Relaxed structures from a DFT study of C on an outer site of N in free-standing monolayer WSi2N4

They can include metastable forms and reference structures, such as a clean host or a free molecule. Learned potentials proposed many of the starting structures, and made any amorphous part.

A slab (CN143Si72W36, net moment 1 μB), relaxed in rev-vdW-DF2:
252
Lattice="17.4433 0 0 -8.7216 15.1063 0 0 0 23" pbc="T T F"
N 1.454 0.839 7.935
N 4.358 0.839 7.93
N 7.266 0.839 7.921
N 10.175 0.838 7.917
N 13.085 0.839 7.921
N 15.993 0.839 7.93
N 0.001 3.354 7.93
N 2.906 3.354 7.93
N 5.812 3.356 7.921
N 8.721 3.356 7.914
N 11.63 3.356 7.914
N 14.538 3.356 7.921
N -1.452 5.873 7.921
N 1.454 5.871 7.926
N 4.36 5.873 7.92
N 7.267 5.874 7.914
N 10.175 5.875 7.912
N 13.084 5.874 7.914
N -2.907 8.393 7.917
N 0 8.391 7.921
N 2.907 8.391 7.921
N 5.814 8.393 7.917
N 8.721 8.393 7.914
N 11.629 8.393 7.914
N -4.362 10.912 7.921
N -1.454 10.911 7.921
N 1.454 10.91 7.921
N 4.362 10.911 7.921
N 7.269 10.912 7.921
N 10.175 10.913 7.921
N -5.816 13.43 7.93
N -2.91 13.43 7.926
N -0.001 13.428 7.921
N 2.908 13.428 7.921
N 5.817 13.43 7.926
N 8.723 13.43 7.93
Si 0.001 1.678 8.434
Si 2.906 1.678 8.434
Si 5.812 1.678 8.422
Si 8.721 1.678 8.413
Si 11.63 1.678 8.413
Si 14.538 1.678 8.422
Si -1.452 4.195 8.422
Si 1.454 4.193 8.43
Si 4.359 4.195 8.422
Si 7.267 4.196 8.412
Si 10.175 4.196 8.409
Si 13.084 4.196 8.412
Si -2.906 6.713 8.413
Si 0 6.712 8.42
Si 2.907 6.712 8.419
Si 5.813 6.713 8.413
Si 8.721 6.714 8.409
Si 11.629 6.714 8.409
Si -4.361 9.233 8.413
Si -1.453 9.232 8.416
Si 1.454 9.231 8.417
Si 4.361 9.232 8.416
Si 7.268 9.233 8.413
Si 10.175 9.233 8.412
Si -0.001 11.75 8.417
Si 2.908 11.75 8.417
Si -5.815 11.752 8.422
Si -2.908 11.751 8.419
Si 5.816 11.751 8.419
Si 8.722 11.752 8.422
Si -7.268 14.269 8.434
Si -4.363 14.269 8.43
Si -1.455 14.268 8.419
Si 1.454 14.267 8.416
Si 4.363 14.268 8.42
Si 7.271 14.269 8.43
N 0.002 1.677 10.177
N 2.905 1.677 10.177
N 5.813 1.677 10.165
N 8.722 1.677 10.157
N 11.629 1.677 10.157
N 14.538 1.677 10.165
N -1.452 4.195 10.165
N 1.454 4.193 10.173
N 4.359 4.196 10.165
N 7.268 4.196 10.155
N 10.175 4.196 10.153
N 13.082 4.196 10.155
N -2.906 6.715 10.157
N 0.001 6.713 10.163
N 2.906 6.713 10.163
N 5.813 6.715 10.157
N 8.721 6.714 10.153
N 11.629 6.714 10.153
N -4.359 9.232 10.157
N -1.452 9.232 10.16
N 1.454 9.232 10.161
N 4.36 9.232 10.16
N 7.266 9.232 10.157
N 10.175 9.231 10.155
N 0 11.749 10.161
N 2.907 11.749 10.161
N -5.814 11.752 10.165
N -2.907 11.751 10.163
N 5.814 11.751 10.163
N 8.721 11.751 10.165
N -7.268 14.27 10.178
N -4.364 14.269 10.173
N -1.455 14.267 10.163
N 1.454 14.266 10.16
N 4.362 14.267 10.163
N 7.271 14.269 10.173
W 0.004 0.003 11.435
W 2.903 0.002 11.435
W 5.814 -0.001 11.418
W 8.722 0 11.411
W 11.628 0 11.411
W 14.536 -0.001 11.418
W -1.454 2.518 11.421
W 1.454 2.513 11.435
W 4.361 2.518 11.421
W 7.269 2.518 11.407
W 10.175 2.517 11.405
W 13.082 2.518 11.407
W -2.908 5.036 11.407
W 0.001 5.036 11.418
W 2.906 5.036 11.418
W 5.815 5.036 11.407
W 8.722 5.036 11.403
W 11.628 5.036 11.403
W -4.36 7.553 11.405
W -1.454 7.554 11.41
W 1.454 7.553 11.413
W 4.361 7.554 11.41
W 7.267 7.553 11.405
W 10.175 7.552 11.403
W -5.814 10.07 11.407
W -2.907 10.07 11.41
W 0.001 10.071 11.412
W 2.906 10.071 11.412
W 5.814 10.07 11.41
W 8.722 10.07 11.407
W -7.268 12.589 11.42
W -4.36 12.59 11.418
W -1.454 12.589 11.414
W 1.454 12.588 11.412
W 4.361 12.589 11.414
W 7.267 12.59 11.418
N -0.008 1.683 12.684
N 2.915 1.683 12.684
N 5.824 1.682 12.661
N 8.724 1.68 12.657
N 11.626 1.68 12.657
N 14.527 1.682 12.661
N -1.461 4.202 12.661
N 1.454 4.201 12.673
N 4.369 4.202 12.661
N 7.272 4.198 12.655
N 10.175 4.197 12.654
N 13.079 4.198 12.655
N -2.91 6.715 12.657
N -0.001 6.717 12.664
N 2.908 6.717 12.664
N 5.817 6.715 12.657
N 8.722 6.713 12.654
N 11.628 6.713 12.654
N -4.361 9.229 12.657
N -1.454 9.232 12.661
N 1.454 9.233 12.663
N 4.361 9.232 12.661
N 7.268 9.229 12.657
N 10.175 9.227 12.655
N -5.813 11.74 12.661
N -2.905 11.747 12.664
N 0.001 11.749 12.663
N 2.906 11.749 12.663
N 5.813 11.747 12.664
N 8.72 11.74 12.66
N -7.268 14.258 12.684
N -4.357 14.265 12.673
N -1.451 14.267 12.664
N 1.454 14.267 12.662
N 4.358 14.267 12.664
N 7.264 14.265 12.673
Si 5.821 1.678 14.41
Si 8.724 1.679 14.403
Si 11.626 1.679 14.404
Si 14.53 1.678 14.41
Si -1.456 4.202 14.41
Si 1.454 4.189 14.428
Si 4.363 4.202 14.41
Si 7.27 4.197 14.402
Si 10.175 4.197 14.4
Si 13.081 4.197 14.402
Si -2.909 6.716 14.403
Si 0 6.713 14.412
Si 2.907 6.713 14.412
Si 5.816 6.716 14.403
Si 8.722 6.714 14.4
Si 11.628 6.714 14.4
Si -4.36 9.229 14.403
Si -1.453 9.232 14.408
Si 1.454 9.232 14.41
Si 4.361 9.232 14.408
Si 7.267 9.229 14.403
Si 10.175 9.23 14.402
Si -5.811 11.744 14.409
Si -2.908 11.75 14.412
Si 0 11.75 14.41
Si 2.907 11.75 14.41
Si 8.718 11.744 14.409
Si 5.815 11.75 14.412
Si -4.367 14.271 14.428
Si -1.454 14.267 14.412
Si 1.454 14.267 14.408
Si 4.362 14.267 14.412
Si 7.274 14.271 14.428
Si 0.016 1.669 14.48
Si 2.891 1.669 14.48
Si -7.268 14.285 14.48
N 4.398 0.84 14.907
N 7.28 0.84 14.899
N 10.175 0.84 14.898
N 13.07 0.84 14.9
N 15.952 0.84 14.908
N -0.019 3.389 14.907
N 2.927 3.389 14.907
N 5.823 3.362 14.896
N 8.724 3.359 14.895
N 11.626 3.359 14.895
N 14.527 3.362 14.896
N -1.461 5.884 14.899
N 1.454 5.882 14.905
N 4.368 5.884 14.899
N 7.271 5.876 14.895
N 10.175 5.875 14.893
N 13.08 5.876 14.895
N -2.908 8.392 14.898
N 0 8.395 14.903
N 2.908 8.394 14.903
N 5.815 8.392 14.898
N 8.722 8.389 14.895
N 11.629 8.389 14.895
N -4.356 10.899 14.899
N -1.452 10.909 14.903
N 1.454 10.91 14.903
N 4.359 10.909 14.903
N 7.263 10.899 14.899
N 10.175 10.9 14.896
N -5.797 13.395 14.907
N -2.901 13.424 14.905
N 0.002 13.427 14.903
N 2.905 13.427 14.903
N 5.808 13.424 14.905
N 8.704 13.395 14.907
C 1.454 0.839 15.088

A slab (CN143Si72W36, charge -1), relaxed in rev-vdW-DF2:
252
Lattice="17.4433 0 0 -8.7216 15.1063 0 0 0 23" pbc="T T F"
N 1.454 0.839 7.925
N 4.358 0.84 7.92
N 7.266 0.839 7.909
N 10.175 0.838 7.906
N 13.084 0.839 7.909
N 15.993 0.839 7.92
N 0.001 3.354 7.92
N 2.906 3.354 7.92
N 5.812 3.356 7.91
N 8.721 3.356 7.903
N 11.63 3.356 7.903
N 14.538 3.356 7.91
N -1.452 5.873 7.909
N 1.454 5.871 7.915
N 4.359 5.873 7.909
N 7.267 5.875 7.903
N 10.175 5.875 7.901
N 13.084 5.875 7.903
N -2.906 8.393 7.906
N 0 8.391 7.91
N 2.907 8.391 7.91
N 5.814 8.393 7.906
N 8.721 8.393 7.903
N 11.629 8.393 7.903
N -4.362 10.912 7.909
N -1.454 10.911 7.91
N 1.454 10.91 7.91
N 4.362 10.911 7.91
N 7.269 10.912 7.91
N 10.175 10.912 7.91
N -5.816 13.43 7.92
N -2.91 13.43 7.915
N -0.001 13.428 7.91
N 2.908 13.428 7.91
N 5.818 13.43 7.915
N 8.723 13.43 7.92
Si 0.002 1.678 8.434
Si 2.905 1.678 8.434
Si 5.812 1.678 8.419
Si 8.721 1.678 8.41
Si 11.63 1.678 8.41
Si 14.539 1.678 8.419
Si -1.452 4.194 8.419
Si 1.454 4.193 8.428
Si 4.359 4.194 8.419
Si 7.267 4.195 8.409
Si 10.175 4.196 8.406
Si 13.084 4.195 8.409
Si -2.906 6.713 8.41
Si 0.001 6.712 8.416
Si 2.907 6.712 8.416
Si 5.813 6.713 8.41
Si 8.721 6.714 8.406
Si 11.629 6.714 8.406
Si -4.361 9.233 8.41
Si -1.453 9.232 8.413
Si 1.454 9.231 8.414
Si 4.361 9.232 8.413
Si 7.268 9.233 8.41
Si 10.175 9.233 8.409
Si -0.001 11.75 8.414
Si 2.908 11.75 8.414
Si -5.815 11.752 8.419
Si -2.909 11.751 8.416
Si 5.816 11.751 8.416
Si 8.722 11.752 8.419
Si -7.268 14.269 8.434
Si -4.364 14.269 8.428
Si -1.456 14.268 8.416
Si 1.454 14.267 8.413
Si 4.363 14.268 8.416
Si 7.271 14.269 8.428
N 8.722 1.677 10.149
N 11.629 1.677 10.15
N 7.268 4.196 10.148
N 10.175 4.196 10.146
N 13.082 4.196 10.148
N -2.906 6.715 10.15
N 5.813 6.715 10.149
N 8.721 6.714 10.146
N 11.629 6.714 10.146
N -4.359 9.232 10.149
N 7.267 9.232 10.15
N 10.175 9.231 10.148
N 0.003 1.677 10.172
N 2.904 1.677 10.172
N 5.813 1.677 10.157
N 14.537 1.677 10.157
N -1.452 4.196 10.157
N 1.454 4.192 10.167
N 4.359 4.196 10.157
N 0.001 6.713 10.156
N 2.906 6.713 10.156
N -1.453 9.232 10.153
N 1.454 9.232 10.155
N 4.36 9.232 10.153
N 0 11.75 10.155
N 2.907 11.75 10.155
N -5.814 11.751 10.157
N -2.908 11.751 10.156
N 5.815 11.751 10.156
N 8.721 11.751 10.157
N -7.268 14.27 10.172
N -4.365 14.269 10.167
N -1.455 14.267 10.156
N 1.454 14.266 10.153
N 4.362 14.267 10.156
N 7.272 14.269 10.167
W 0.003 0.002 11.433
W 2.904 0.002 11.433
W 5.814 0.001 11.414
W 8.722 0 11.406
W 11.629 0 11.406
W 14.537 0 11.414
W -1.453 2.517 11.416
W 1.454 2.514 11.433
W 4.36 2.517 11.416
W 7.269 2.518 11.403
W 10.175 2.518 11.401
W 13.081 2.518 11.403
W -2.908 5.036 11.403
W 0 5.034 11.414
W 2.907 5.034 11.414
W 5.816 5.036 11.403
W 8.722 5.036 11.399
W 11.628 5.036 11.399
W -4.361 7.553 11.401
W -1.454 7.553 11.406
W 1.454 7.553 11.409
W 4.361 7.553 11.406
W 7.268 7.553 11.401
W 10.175 7.553 11.399
W -5.815 10.07 11.403
W -2.907 10.071 11.406
W 0 10.071 11.407
W 2.907 10.071 11.407
W 5.814 10.071 11.406
W 8.722 10.07 11.403
W -7.268 12.59 11.416
W -4.362 12.589 11.414
W -1.454 12.589 11.409
W 1.454 12.589 11.407
W 4.361 12.589 11.409
W 7.269 12.589 11.414
N -0.012 1.685 12.686
N 2.919 1.686 12.686
N 5.824 1.683 12.66
N 8.724 1.681 12.655
N 11.626 1.681 12.655
N 14.527 1.683 12.66
N -1.462 4.202 12.66
N 1.454 4.201 12.672
N 4.369 4.202 12.66
N 7.272 4.199 12.653
N 10.175 4.197 12.652
N 13.078 4.199 12.653
N -2.91 6.715 12.655
N -0.001 6.716 12.662
N 2.909 6.716 12.662
N 5.818 6.715 12.655
N 8.723 6.713 12.652
N 11.628 6.713 12.652
N -4.361 9.228 12.655
N -1.454 9.231 12.659
N 1.454 9.232 12.661
N 4.361 9.231 12.659
N 7.268 9.228 12.655
N 10.175 9.227 12.653
N -5.813 11.739 12.66
N -2.906 11.747 12.662
N 0.001 11.749 12.661
N 2.907 11.749 12.661
N 5.813 11.747 12.662
N 8.721 11.739 12.66
N -7.268 14.253 12.686
N -4.357 14.265 12.672
N -1.451 14.267 12.662
N 1.454 14.268 12.659
N 4.358 14.267 12.662
N 7.264 14.265 12.672
Si 5.819 1.678 14.404
Si 8.724 1.679 14.398
Si 11.627 1.679 14.398
Si 14.531 1.678 14.404
Si -1.455 4.201 14.404
Si 1.454 4.188 14.423
Si 4.362 4.201 14.405
Si 7.269 4.197 14.397
Si 10.175 4.197 14.394
Si 13.082 4.197 14.397
Si -2.909 6.716 14.398
Si 0 6.713 14.406
Si 2.907 6.713 14.406
Si 5.816 6.716 14.398
Si 8.722 6.714 14.394
Si 11.628 6.714 14.394
Si -4.36 9.23 14.398
Si -1.453 9.232 14.402
Si 1.454 9.231 14.404
Si 4.361 9.232 14.402
Si 7.267 9.23 14.398
Si 10.175 9.231 14.396
Si -5.811 11.746 14.404
Si 0 11.75 14.404
Si 2.907 11.75 14.404
Si 8.718 11.745 14.404
Si -2.908 11.75 14.406
Si 5.815 11.75 14.406
Si -4.368 14.271 14.423
Si -1.455 14.267 14.406
Si 1.454 14.267 14.402
Si 4.362 14.267 14.406
Si 7.275 14.271 14.423
Si 0.02 1.667 14.475
Si 2.887 1.667 14.475
Si -7.268 14.29 14.475
N 4.398 0.84 14.91
N 7.28 0.84 14.902
N 10.175 0.84 14.9
N 13.07 0.84 14.902
N 15.952 0.84 14.91
N -0.019 3.389 14.91
N 2.926 3.389 14.91
N 5.823 3.362 14.899
N 8.724 3.359 14.897
N 11.626 3.359 14.897
N 14.527 3.362 14.899
N -1.461 5.884 14.902
N 1.454 5.883 14.907
N 4.368 5.885 14.902
N 7.271 5.876 14.897
N 10.175 5.875 14.895
N 13.08 5.876 14.897
N -2.908 8.392 14.9
N 0 8.395 14.904
N 2.908 8.395 14.904
N 5.815 8.392 14.9
N 8.722 8.389 14.897
N 11.629 8.389 14.897
N -4.356 10.899 14.902
N -1.452 10.909 14.904
N 1.454 10.91 14.905
N 4.359 10.909 14.904
N 7.263 10.899 14.901
N 10.175 10.9 14.898
N -5.796 13.395 14.91
N -2.9 13.424 14.907
N 0.002 13.427 14.904
N 2.905 13.427 14.904
N 5.808 13.424 14.907
N 8.703 13.395 14.91
C 1.453 0.839 15.099
